Calculated properties

crystal; symmetry; functional; result; measured
Sb(TeO3)Br; No. 156; r2SCAN+rVV10; "mass per unit volume 5.41 g/cc; energy above the convex hull of competing phases 96 meV atom⁻¹; atomization energy per atom 3.62 eV per atom"; -
NbO2Cl (niobium dioxide chloride); No. 40; optB86b-vdW; "mass per unit volume 4.13 g/cc; energy above the convex hull of competing phases 15 meV atom⁻¹"; -
Ca2TlGe2; No. 127; DFT (r2SCAN); "mass per unit volume 5.63 g/cc; atomization energy per atom 3.35 eV per atom; total DOS at the Fermi energy 0.441 per eV per atom"; -
Li4Ni5Al9; No. 164; DFT (PBEsol); "mass per unit volume 4.24 g/cc; total DOS at the Fermi energy 0.28 per eV per atom"; -
HgNbO3; No. 141; r2SCAN+rVV10; "mass per unit volume 7.57 g/cc; atomization energy per atom 5.37 eV per atom"; -
RuPdBe2; No. 225; DFT (r2SCAN); "mass per unit volume 8.66 g/cc; energy above the convex hull of competing phases 110 meV atom⁻¹; atomization energy per atom 4.87 eV per atom; total DOS at the Fermi energy 0.43 per eV per atom"; -
AcGa2H; No. 156; DFT (r2SCAN); "mass per unit volume 7.79 g/cc; energy above the convex hull of competing phases -10 meV atom⁻¹; atomization energy per atom 3.55 eV per atom; total DOS at the Fermi energy 0.01 per eV per atom"; -
NaEuSnF6; No. 143; r2SCAN+rVV10; "mass per unit volume 5.66 g/cc; energy above the convex hull of competing phases 85 meV atom⁻¹; atomization energy per atom 4.65 eV per atom; total DOS at the Fermi energy 0.52 per eV per atom"; -
KLiSeO3; No. 36; DFT (r2SCAN); "mass per unit volume 3.25 g/cc; atomization energy per atom 3.84 eV per atom"; -
MgGeI4; P2/m; r2SCAN+rVV10; "mass per unit volume 4.78 g/cc; energy above the convex hull of competing phases 3 meV atom⁻¹; atomization energy per atom 2.71 eV per atom"; -
Zr2CdTe; No. 225; DFT (PBEsol); "mass per unit volume 8.23 g/cc; total DOS at the Fermi energy 0.97 per eV per atom"; -
Rb4AuCl3; No. 123; r2SCAN+rVV10; "mass per unit volume 4.41 g/cc; energy above the convex hull of competing phases 19 meV atom⁻¹; atomization energy per atom 3.14 eV per atom"; -
TiAlSi; No. 63; DFT (r2SCAN); "mass per unit volume 3.84 g/cc; energy above the convex hull of competing phases 55 meV atom⁻¹; atomization energy per atom 4.81 eV per atom; total DOS at the Fermi energy 0.37 per eV per atom"; -
CsHIF7; No. 2; DFT (r2SCAN); "mass per unit volume 3.94 g/cc; atomization energy per atom 3.06 eV per atom"; -
MgPoF6; R-3; DFT (r2SCAN); "mass per unit volume 4.87 g/cc; atomization energy per atom 4.02 eV per atom"; -
UO3; Cmcm; r2SCAN+rVV10; "mass per unit volume 8.30 g/cc; energy above the convex hull of competing phases 101 meV atom⁻¹; atomization energy per atom 6.78 eV per atom"; UO3 (UO3(I), hexagonal, P-3m1): density 8.34 g/cm³ (calculated from X-ray cell, X-ray diffraction)
LiMo3Se3 (lithium molybdenum selenide); No. 176; DFT (r2SCAN); "mass per unit volume 5.65 g/cc; atomization energy per atom 4.42 eV per atom"; -
Si3P2; No. 12; DFT (r2SCAN); "mass per unit volume 2.30 g/cc; atomization energy per atom 4.26 eV per atom"; -
Ca2P2Se6; No. 14; DFT (r2SCAN); "mass per unit volume 4.04 g/cc; energy above the convex hull of competing phases -83 meV atom⁻¹; atomization energy per atom 3.67 eV per atom"; -
NaAu2Bi; No. 191; r2SCAN+rVV10; "mass per unit volume 7.86 g/cc; energy above the convex hull of competing phases 354 meV atom⁻¹; atomization energy per atom 2.72 eV per atom; total DOS at the Fermi energy 0.24 per eV per atom"; -
InPb2Bi; No. 166; DFT (r2SCAN); "mass per unit volume 10.13 g/cc; energy above the convex hull of competing phases 121 meV atom⁻¹; atomization energy per atom 2.50 eV per atom; total DOS at the Fermi energy 0.59 per eV per atom"; -
Lu2ScIr3; No. 164; DFT (r2SCAN); "mass per unit volume 15.01 g/cc; energy above the convex hull of competing phases 19 meV atom⁻¹; atomization energy per atom 6.71 eV per atom; total DOS at the Fermi energy 0.29 per eV per atom"; -
Pa3Ru3Ga8; No. 71; DFT (r2SCAN); "mass per unit volume 10.31 g/cc; energy above the convex hull of competing phases 29 meV atom⁻¹; atomization energy per atom 4.86 eV per atom; total DOS at the Fermi energy 0.47 per eV per atom"; -
Ba2Sr2Ti3GeO12; No. 224; DFT (PBEsol); mass per unit volume 5.95 g/cc; -
BiBr3; P21/c; r2SCAN+D4; "mass per unit volume 5.70 g/cc; energy above the convex hull of competing phases 25 meV atom⁻¹"; density 5720 kg/m³ (298 K)
BaCu2Sb2; I4/mmm; DFT (r2SCAN); "mass per unit volume 7.10 g/cc; energy above the convex hull of competing phases 9 meV atom⁻¹; atomization energy per atom 3.52 eV per atom; total DOS at the Fermi energy 0.23 per eV per atom"; -
AlTa2N3; No. 160; DFT (r2SCAN); "mass per unit volume 11.18 g/cc; atomization energy per atom 6.85 eV per atom; total DOS at the Fermi energy 0.031 per eV per atom"; -
BaMg4Ge3; No. 123; DFT (r2SCAN); "mass per unit volume 4.01 g/cc; energy above the convex hull of competing phases -7 meV atom⁻¹; atomization energy per atom 3.05 eV per atom; total DOS at the Fermi energy 0.07 per eV per atom"; -
YThP2; P4/mmm; DFT (PBEsol); "mass per unit volume 6.79 g/cc; total DOS at the Fermi energy 0.35 per eV per atom"; -
Ag2HgSnTe4; No. 82; r2SCAN+rVV10; "mass per unit volume 6.51 g/cc; energy above the convex hull of competing phases 16 meV atom⁻¹; atomization energy per atom 2.71 eV per atom"; -
PtBeSi; No. 62; DFT (r2SCAN); "mass per unit volume 9.86 g/cc; energy above the convex hull of competing phases 151 meV atom⁻¹; atomization energy per atom 5.14 eV per atom; total DOS at the Fermi energy 0.22 per eV per atom"; -
Y2(CN2)3 (yttrium carbodiimide); No. 12; rev-vdW-DF2; mass per unit volume 3.55 g/cc; -